amorphous B30Ni70; DFT (r2SCAN) (remark: a learned potential made the glass; not converged); thermoelectric power at 300 K: 3.1 uV/K
amorphous Ti56Zr32Al12 (at.%); DFT (r2SCAN) (remark: a learned potential made the glass; some cells are partly ordered; not converged); thermoelectric power at 300 K: 2.3 uV/K
amorphous Mo37W13B40N10 (at.%); DFT (r2SCAN) (remark: a learned potential made the glass; not converged); thermoelectric power at 300 K: 2.6 uV/K
amorphous Mo54B40P6 (at.%); DFT (r2SCAN) (remark: a learned potential made the glass; not converged); thermoelectric power at 300 K: -1.8 uV/K
amorphous Zr76Cu24 (at.%); DFT (r2SCAN) (remark: a learned potential made the glass; not converged); thermoelectric power at 300 K: 2.2 uV/K
amorphous Al50Ta50; DFT (r2SCAN) (remark: a learned potential made the glass; some cells are partly ordered; not converged); thermoelectric power at 300 K: 0.2 uV/K
amorphous Mo60Si40; DFT (r2SCAN) (remark: a learned potential made the glass; not converged); thermoelectric power at 300 K: 0.9 uV/K
amorphous W64Nb36 (at.%); DFT (r2SCAN) (remark: a learned potential made the glass; some cells are partly ordered; not converged); thermoelectric power at 300 K: -0.7 uV/K
amorphous Zr57Ir26Ta17 (at.%); DFT (r2SCAN) (remark: a learned potential made the glass; not converged); thermoelectric power at 300 K: 1.4 uV/K
amorphous W58Ta37Y5 (at.%); DFT (r2SCAN) (remark: a learned potential made the glass; some cells are partly ordered; not converged); thermoelectric power at 300 K: -1.2 uV/K
amorphous C30W70; DFT (r2SCAN) (remark: a learned potential made the glass; not converged); thermoelectric power at 300 K: 0.2 uV/K
amorphous W80Si20; DFT (r2SCAN) (remark: a learned potential made the glass; not converged); thermoelectric power at 300 K: -0.9 uV/K
amorphous Ti58Ca24W6Si12 (at.%); DFT (r2SCAN) (remark: a learned potential made the glass; the alloy has partly unmixed; not converged); thermoelectric power at 300 K: -0.1 uV/K
amorphous Zr61W39; DFT (r2SCAN) (remark: a learned potential made the glass; some cells are partly ordered; not converged); thermoelectric power at 300 K: 4.1 uV/K
amorphous Mo56Ni32Nb12 (at.%); DFT (r2SCAN) (remark: a learned potential made the glass; not converged); thermoelectric power at 300 K: 1.5 uV/K
amorphous Mo74Si26 (at.%); DFT (r2SCAN) (remark: a learned potential made the glass; not converged); thermoelectric power at 300 K: -1.5 uV/K
amorphous Ni50Al29Si9B12 (at.%); DFT (r2SCAN) (remark: a learned potential made the glass; some cells are partly ordered; not converged); thermoelectric power at 300 K: 0.0 uV/K
amorphous W76Mo24 (at.%); DFT (r2SCAN) (remark: a learned potential made the glass; some cells are partly ordered; not converged); thermoelectric power at 300 K: -2.2 uV/K
amorphous Ca64Ti26La10; DFT (r2SCAN) (remark: a learned potential made the glass; the alloy has partly unmixed; not converged); thermoelectric power at 300 K: 0.9 uV/K
amorphous Ca54B24Si15Zr7; DFT (r2SCAN) (remark: a learned potential made the glass; not converged); thermoelectric power at 300 K: -4.0 uV/K
amorphous Zr65Au13Ni12Si10; DFT (r2SCAN) (remark: a learned potential made the glass; not converged); thermoelectric power at 300 K: 4.7 uV/K
amorphous Ni34Zr25Ti24P17; DFT (r2SCAN) (remark: a learned potential made the glass; not converged); thermoelectric power at 300 K: 1.2 uV/K
amorphous P20Ta80; DFT (r2SCAN) (remark: a learned potential made the glass; not converged); thermoelectric power at 300 K: -0.4 uV/K